With HSE06 on r2SCAN geometries, we obtain for a Zn atom (bonded to 5 O; to 4 O without the defect; 3.52 Å from the defect) at an O vacancy (charge 0; the missing O was bonded to 1 In and 3 Zn; nearest metals Zn at 1.7 Å, In at 1.9 Å, Zn at 2.1 Å, Zn at 2.4 Å and Zn at 3.2 Å) in amorphous In-Zn-O with In:Zn = 1:3 (remark: such values missed their lab check; a learned potential made the glass; it may ionize in a larger cell) a quadrupole coupling C_Q of ⁶⁷Zn of 22.8 MHz.
Calculations on a Zn atom (with a share of the trapped electrons; neighbours O at 1.91 and 1.97 Å; nearest metal In at 2.63 Å; 1.79 Å from the defect) at an O vacancy (charge 0; the missing O was bonded to 1 In and 3 Zn; nearest metals Zn at 1.8 Å, In at 1.9 Å, Zn at 2.3 Å and Zn at 2.7 Å) in amorphous InGaZnO4 of low density (5.24 g/cm³) with r2SCAN (remark: such values missed their lab check; a learned potential made the glass) yield a quadrupole coupling C_Q of ⁶⁷Zn of 40.7 MHz and a field-gradient asymmetry η of 0.39.
With HSE06 on r2SCAN geometries, we obtain for a Zn atom (bonded to 4 O; 2.39 Å from the defect) at interstitial H (charge +1; as a hydroxyl; nearest metals Ga at 2.3 Å, Zn at 2.4 Å, Zn at 2.7 Å, Zn at 2.7 Å and Ga at 3.2 Å) in amorphous mixed oxide of indium, gallium and zinc in the atomic proportions 1:3:2 (remark: such values missed their lab check; a learned potential made the glass) a quadrupole coupling C_Q of ⁶⁷Zn of 21.4 MHz.
Calculations on a Zn atom (neighbours O at 1.89, 2.02 and 2.07 Å; H at 1.58 Å; nearest metal Zn at 2.86 Å; 1.58 Å from the defect) at interstitial H (charge -1; as H on metal; nearest metals Zn at 1.6 Å, Zn at 1.9 Å, Zn at 2.4 Å, Zn at 2.4 Å and Zn at 2.9 Å) in amorphous In-Zn-O with In:Zn = 1:5 with r2SCAN (remark: such values missed their lab check; a learned potential made the glass; usually not the lowest form at this charge) yield a quadrupole coupling C_Q of ⁶⁷Zn of -20.3 MHz and a field-gradient asymmetry η of 0.80.
Calculations on a Zn atom (bonded to 4 O at 1.89 to 2.08 Å) in amorphous mixed oxide of indium, gallium and zinc in the atomic proportions 3:1:2 (defect-free quenched configuration #1) with LAK on r2SCAN geometries (remark: such values missed their lab check; a learned potential made the glass) yield a quadrupole coupling C_Q of ⁶⁷Zn of -26.8 MHz.
With LAK on r2SCAN geometries, we obtain for a Zn atom (with a share of the trapped electrons; neighbours O at 1.93, 2.05 and 2.06 Å; nearest metal Zn at 2.50 Å; 3.02 Å from the defect) at interstitial H (charge -1; as a hydroxyl; nearest metals Ga at 2.3 Å, Zn at 2.4 Å, Zn at 2.5 Å, Zn at 2.6 Å and Zn at 2.6 Å) in amorphous In-Ga-Zn oxide (In:Ga:Zn = 1:3:6) (remark: such values missed their lab check; a learned potential made the glass; metals trap two of the electrons, and in HSE06 such forms are almost never as stable as charge +1; includes a lasting rearrangement of the glass) a quadrupole coupling C_Q of ⁶⁷Zn of 14.1 MHz and a field-gradient asymmetry η of 0.36.
With LAK on r2SCAN geometries, we obtain for a Zn atom (neighbours O at 1.89, 1.94, 1.97 and 2.32 Å; nearest metal Zn at 3.21 Å; 1.89 Å from the defect) at an O vacancy (charge +2; the missing O was bonded to 1 In, 1 Ga and 2 Zn; nearest metals Zn at 1.9 Å, In at 2.4 Å, Zn at 2.8 Å, Ga at 2.8 Å and Ga at 3.6 Å) in amorphous mixed oxide of indium, gallium and zinc in the atomic proportions 2:1:1 (remark: such values missed their lab check; a learned potential made the glass; includes a lasting rearrangement of the glass) a quadrupole coupling C_Q of ⁶⁷Zn of 33.5 MHz and a field-gradient asymmetry η of 0.33.
With LAK on r2SCAN geometries, we obtain for a Zn atom (neighbours O at 1.93, 1.97 and 1.99 Å; H at 1.60 Å; nearest metal In at 2.82 Å; 1.6 Å from the defect) at interstitial H (charge -1; as H on metal; nearest metals Zn at 1.6 Å, In at 2.0 Å, Zn at 2.3 Å, Zn at 2.8 Å and In at 3.3 Å) in amorphous In-Zn-O with In:Zn = 1:2 (remark: such values missed their lab check; a learned potential made the glass; usually not the lowest form at this charge) a quadrupole coupling C_Q of ⁶⁷Zn of 16.4 MHz and a field-gradient asymmetry η of 0.84.
With HSE06 on r2SCAN geometries, we obtain for a Zn atom (bonded to 4 O; 2.74 Å from the defect) at interstitial H (charge -1; as a hydroxyl; nearest metals In at 2.6 Å, In at 2.6 Å, Zn at 2.7 Å, In at 2.7 Å and Zn at 2.7 Å) in amorphous In-Zn-O with In:Zn = 1:1 (remark: such values missed their lab check; a learned potential made the glass; the structure isn't a minimum in HSE06; it may ionize in a larger cell; metals trap two of the electrons, and in HSE06 such forms are almost never as stable as charge +1; includes a lasting rearrangement of the glass) a quadrupole coupling C_Q of ⁶⁷Zn of 19.2 MHz.
With r2SCAN with semicore states, we obtain for a Zn atom (bonded to 4 O at 1.94 to 2.00 Å) in amorphous In-Ga-Zn oxide (In:Ga:Zn = 1:1:4) (defect-free, quenched sample 1) (remark: such values missed their lab check; a learned potential made the glass) a quadrupole coupling C_Q of ⁶⁷Zn of 10.7 MHz.
With r2SCAN, we obtain for a Zn atom (bonded to 4 O; 2.25 Å from the defect) at interstitial H (charge -1; as a hydroxyl; nearest metals Zn at 2.2 Å, Ga at 2.3 Å, Zn at 2.5 Å, Zn at 2.6 Å and Zn at 2.7 Å) in amorphous Ga-Zn-O with Ga:Zn = 1:5 (remark: such values missed their lab check; a learned potential made the glass; metals trap two of the electrons, and in HSE06 such forms are almost never as stable as charge +1; includes a lasting rearrangement of the glass) a quadrupole coupling C_Q of ⁶⁷Zn of -13.2 MHz and a field-gradient asymmetry η of 0.86.
With LAK on r2SCAN geometries, we obtain for a Zn atom (bonded to 4 O; 3.67 Å from the defect) at an O vacancy holding one H (charge -1; as H on metal; the missing O was bonded to 1 Ga and 2 Zn; nearest metals Ga at 1.8 Å, Zn at 2.0 Å, Zn at 2.6 Å, Zn at 3.2 Å and Zn at 3.7 Å) in amorphous mixed oxide of indium, gallium and zinc in the atomic proportions 1:1:2 (remark: such values missed their lab check; a learned potential made the glass; it may ionize in a larger cell; metals trap two of the electrons, and in HSE06 such forms are almost never as stable as charge +1; includes a lasting rearrangement of the glass) a quadrupole coupling C_Q of ⁶⁷Zn of 27.4 MHz.
With r2SCAN with semicore states, we obtain for a Zn atom (bonded to 4 O at 1.89 to 2.04 Å) in amorphous mixed oxide of indium, gallium and zinc in the atomic proportions 5:1:6 (defect-free quenched configuration #1) (remark: such values missed their lab check; a learned potential made the glass) a quadrupole coupling C_Q of ⁶⁷Zn of -24.0 MHz.